According to r²SCAN, orthorhombic RbNa2H3 (space group Immm) has a hole effective mass mh* harmonically averaged over directions of 1.746 mₑ.

According to PBEsol, monoclinic NaLiLaYTe4 (space group P2/m) has a hole effective mass mh* harmonically averaged over directions of 0.569 mₑ, an arithmetic mean of the Voigt and Reuss shear moduli of 18.56 GPa, a Hill Young's modulus EH of 46.72 GPa, a largest normal-mode wavenumber at the simulation cell's Brillouin-zone center of 202.9 cm-1, a ΔE_mix vs. P2/m Li2LaYTe4 and P2/m Na2LaYTe4 of -0.660 meV per atom and a Poisson's ratio (Hill) of 0.259.

At the PBEsol level, tetragonal Ba2ScO3Cl (space group P4/nmm) shows a hole effective mass mh* harmonically averaged over directions of 2.407 mₑ, an arithmetic mean of the Voigt and Reuss shear moduli of 38.86 GPa, a Hill Young's modulus EH of 99.01 GPa, an elastic tensor component C11 of 141.8 GPa and an elastic tensor component C12 of 66.57 GPa.

According to BEEF-vdW, rhombohedral KLuTe2 (space group R-3m) has a hole effective mass mh* harmonically averaged over directions of 0.312 mₑ.

According to PBEsol, cubic Ba3SnTe4 (space group Pm-3m) (remark: doubtful) has a hole effective mass mh* harmonically averaged over directions of 0.142 mₑ.

At the r2SCAN+D3(BJ) level, monoclinic In2Sb2SeSTe4 (space group Cm) (remark: doubtful: the gap is so narrow that the bands may be inverted) shows a hole effective mass mh* harmonically averaged over directions of 0.550 mₑ.

At the r2SCAN+D3(BJ) level, orthorhombic CuC2N3 (copper(I) dicyanamide) (space group Cmcm) (remark: doubtful) shows a hole effective mass mh* harmonically averaged over directions of 1.006 mₑ.

At the r2SCAN+D3(BJ)-ATM level, orthorhombic Cu2GaAlO4 (space group Pmma) (remark: doubtful) shows a hole effective mass mh* harmonically averaged over directions of 2.044 mₑ.

According to mTASK, monoclinic SrMg4S3O2 (space group Cm) (remark: doubtful) has a hole effective mass mh* harmonically averaged over directions of 0.814 mₑ.

According to r2SCAN+D3(BJ)-ATM, ScCuSe2 (space group Pnma) has a hole effective mass mh* harmonically averaged over directions of 0.368 mₑ.

According to PBEsol, rhombohedral LuCuO2 (space group R-3m) (remark: doubtful) has a hole effective mass mh* harmonically averaged over directions of 1.382 mₑ.

At the PBEsol level, Tl2PdCl3Br (space group Amm2) shows a hole effective mass mh* harmonically averaged over directions of 0.502 mₑ, an arithmetic mean of the Voigt and Reuss shear moduli of 8.22 GPa, a Hill Young's modulus EH of 21.23 GPa, a Poisson's ratio (Hill) of 0.291 and a longitudinal sound speed in the polycrystalline material of 2.255 km/s.

According to PBEsol+SOC, cubic TiAuAl (space group F-43m) has a hole effective mass mh* harmonically averaged over directions of 0.275 mₑ.

According to r²SCAN, Mg2Sb2SeS3I2 (space group Cm) has a hole effective mass mh* harmonically averaged over directions of 0.816 mₑ, a largest normal-mode wavenumber at the simulation cell's Brillouin-zone center of 326.1 cm-1 and a ΔE_mix vs. C2/m MgSbSe2I and C2/m MgSbS2I of 1.447 meV per atom.

According to r2SCAN+D4, orthorhombic BaAl2S4 (barium aluminum sulfide) (space group Cccm) has a hole effective mass mh* harmonically averaged over directions of 0.874 mₑ.

According to TASK, Cd3HgSTe3 (space group P3m1) has a hole effective mass mh* harmonically averaged over directions of 0.245 mₑ.

According to LDA, tetragonal K2ScH5 (space group P4/mmm) has a hole effective mass mh* harmonically averaged over directions of 1.784 mₑ.

At the r2SCAN+D4 level, triclinic In3BiSb4O12 (space group P1) shows a hole effective mass mh* harmonically averaged over directions of 1.598 mₑ.

According to r²SCAN, trigonal HfSn2SSe5 (space group P3m1) has a hole effective mass mh* harmonically averaged over directions of 0.556 mₑ.

According to TASK, trigonal LiScTe2 (space group P-3m1) has a hole effective mass mh* harmonically averaged over directions of 0.311 mₑ.

At the r²SCAN level, orthorhombic ZnCd3Te4 (space group Pmm2) shows a hole effective mass mh* harmonically averaged over directions of 0.215 mₑ.

According to PBEsol, orthorhombic CaPdO3 (space group Cmcm) has a hole effective mass mh* harmonically averaged over directions of 2.124 mₑ, an arithmetic mean of the Voigt and Reuss shear moduli of 77.32 GPa, a Hill Young's modulus EH of 199.3 GPa, a Poisson's ratio (Hill) of 0.289, a longitudinal sound speed in the polycrystalline material of 6.678 km/s and a transverse elastic wave velocity in the polycrystal of 3.638 km/s.

According to HLE17, BeMgSe2 (space group I-42d) has a hole effective mass mh* harmonically averaged over directions of 0.635 mₑ.

According to LAK, monoclinic Bi4SSeTe4 (space group Pm) has a hole effective mass mh* harmonically averaged over directions of 0.337 mₑ.

At the AM05+U level, trigonal HfPt2O6 (space group P-31m) (remark: doubtful) shows a hole effective mass mh* harmonically averaged over directions of 2.245 mₑ.

According to PBEsol, tetragonal Al2SnSe (space group I-42d) (remark: doubtful) has a hole effective mass mh* harmonically averaged over directions of 0.479 mₑ.

At the PBEsol level, CaBePH (space group P3m1) shows a hole effective mass mh* harmonically averaged over directions of 0.354 mₑ, an arithmetic mean of the Voigt and Reuss shear moduli of 62.66 GPa, a Hill Young's modulus EH of 147.0 GPa, an elastic tensor component C11 of 193.9 GPa and an elastic tensor component C12 of 45.24 GPa.

According to TASK, Tl2ZnF4 (space group I4/mmm) has a hole effective mass mh* harmonically averaged over directions of 1.863 mₑ.

According to mTASK, cubic Rb2HgSe (space group Fm-3m) has a hole effective mass mh* harmonically averaged over directions of 1.221 mₑ.

At the PBEsol level, trigonal Li2SiF6 (lithium fluorosilicate) (space group P-31m) (remark: doubtful) shows a hole effective mass mh* harmonically averaged over directions of 6.368 mₑ.

According to PBEsol, tetragonal LiAgMoO4 (space group I-4) (remark: doubtful) has a hole effective mass mh* harmonically averaged over directions of 8.996 mₑ.

At the HLE17 level, rhombohedral ZnCd3Te3Se (space group R3m) shows a hole effective mass mh* harmonically averaged over directions of 0.319 mₑ.